According to r2SCAN+rVV10, α-In$_{2}$Se$_{3}$-like monolayer In$_{2}$S$_{3}$ (at -1% biaxial strain, in a form with sixfold metals and the middle anion off-centre, on the polar form's lattice) (remark: not checked against measurements) has a relative energy (polar phase set to zero) of -54.99 meV per 5-atom cell. According to GGA-PBEsol, α-In$_{2}$Se$_{3}$-type monolayer AlInSe$_{3}$ (Se-Al-Se-In-Se, bottom to top) (the polar form is the one with its fourfold metal below, in a form that is polar, but stacked as AbBaC, on the polar form's lattice) (remark: not checked against measurements) has a relative energy (polar phase set to zero) of -2.35 meV per 5-atom cell. At the r²SCAN level, α-In$_{2}$Se$_{3}$-like monolayer Ga$_{2}$Se$_{3}$ (in a form with both metals fourfold, on the polar form's lattice) (remark: not checked against measurements) shows a relative energy (polar phase set to zero) of 16.10 meV per 5-atom cell.